First-principles data

At the DFT (PBEsol) level, CrFe8Ga3 (space group P-1) (middle pair) (remark: doubtful) shows a mean density of states in a window of roughly ±0.4 eV centred on E_F of 0.889 states/eV per atom, a spin polarisation near the Fermi level of -12.38 %, a net spin magnetic moment per cell of 28.93 μB, a maximum spin magnetic moment on a single atom of 2.167 μB and an energy of the pair relative to the two isolated defects of -0.030 eV.
According to DFT (LDA), the (11-20) surface plane of CrN (chromium nitride) (space group P63/mmc, #194) (t_film = 5.3 Å) (remark: doubtful) has an electron work function of 4.69 eV.
According to EAM (force field), Ag1 Co2 Cu1 (space group I4/mmm, #139) (remark: doubtful: it relaxed to a cell whose proportions differ from the given one's by over 8%; without LO-TO splitting) has a highest-frequency Γ mode without LO–TO splitting of 252 cm-1.
At the WC level, substitutional lanthanum on the yttrium site in Ge1 Rh3 Y2 (space group R-3m, #166) (substitution level 1/8) (remark: doubtful: it includes the strain energy of another functional's geometry) shows a substitution energy E_sub of 0.31 eV.
According to PBE0, In2NP (space group Pmm2) has a calculated E_gap (HOMO-LUMO) of 0.017 eV.
At the HISS level, Pd1 Sn1 U1 (space group P63/mmc, #194) shows a calculated band gap of 0.00 eV. Experiment gives it a band gap of 0 eV (CaIn2 type, a metal, no gap).
At the r²SCAN+SOC level, NbW7 (space group P4/mmm) shows a mean density of states in a window of roughly ±0.4 eV centred on E_F of 0.360 states/eV per atom.
At the hybrid DFT (HSE06) level, In4 Pd5 Zr1(1 1 0) (space group P4/mmm, #123) (t_film = 7.1 Å) shows a mean density of states in a window of roughly ±0.2 eV centred on E_F of 0.481 states/eV per atom.
According to MACE-MPA-0 (machine-learned potential), substitutional niobium on the titanium site in antiperovskite Ti3AlC (substitution level 1/24) has a substitution energy E_sub of 0.49 eV.
According to HISS, In1 K1 O2(11-20) (space group P63/mmc, #194) (t_film = 8.3 Å) has a calculated lowest direct bandgap of 3.919 eV.
At the hybrid DFT (HSE06) level, substitutional palladium on the nickel site in In1 Ni4 Zr1 (space group F-43m, #216) (substitution level 1/16) (remark: doubtful: it includes the strain energy of another functional's geometry) shows a substitution energy E_sub of -0.37 eV.
According to r²SCAN+rVV10, S5 Se1 Ta2 W1 (space group Cm, #8) has a mean density of states in a window of roughly ±0.2 eV centred on E_F of 0.535 states/eV per atom.
At the r²SCAN+rVV10 level, N4 Nb1 Ta2 V1(11-20) (space group P-6m2, #187) (t_film = 4.3 Å) shows an electron work function of 4.06 eV.
At the DFT (r2SCAN) level, AlNbCN (space group P3m1) shows a volume per atom of 12.5 Å³ per atom.
According to r²SCAN+SOC, substitutional molybdenum on the iridium site in L10 VIr (substitution level 1/16) has a substitution energy E_sub of 1.26 eV.
At the MACE-MPA-0 (machine-learned potential) level, the (100) surface of SrAu2Al2 (space group I4/mmm) (6.5 Å film) shows a γ_surf of 0.87 J/m^2.
According to PET-OMat-S+D3(BJ) (machine-learned potential), substitutional nickel on the copper site in CuAu-ordered copper aluminum diselenide (substitution level 1/8) has a substitution energy E_sub of 0.21 eV.
According to mBJ, substitutional germanium on the tellurium site in NiAs-type magnesium telluride (space group P63/mmc, #194) (substitution level 1/24) has a net spin magnetic moment per cell of 2 μB and a maximum spin magnetic moment on a single atom of 0.549 μB.
At the DFT (r2SCAN) level, cubic Laves phase ScIr2 shows a mean density of states in a window of roughly ±0.4 eV centred on E_F of 0.752 states/eV per atom.
According to DFT (r2SCAN), Pd2 V1(1 0 0) (space group Immm, #71) (t_film = 9.4 Å) has a mean density of states in a window of roughly ±0.2 eV centred on E_F of 1.052 states/eV per atom.
According to r²SCAN+SOC, P1 Pd3 Pt1(1 1 0) (space group C2/m, #12) (t_film = 10.6 Å) has a mean density of states in a window of roughly ±0.2 eV centred on E_F of 0.501 states/eV per atom.
At the DFT (PBEsol) level, Au3 K1 Na2 P2 (space group R-3m, #166) shows a volume per atom of 22.7 Å³ per atom.
According to SevenNet-l3i5 (machine-learned potential), V3PO7 (space group R3m) has a volume per atom of 12.4 Å³ per atom.
According to MACE-MPA-0 (machine-learned potential), In1 Ir2 Mg1(1 1 0) (space group Fm-3m, #225) (t_film = 8.9 Å) has a γ_surf of 1.55 J/m^2.